r2SCAN meta-GGA gives SrMgHgN2 (I4mm, No. 107) an enthalpy of formation of -0.25 eV per atom.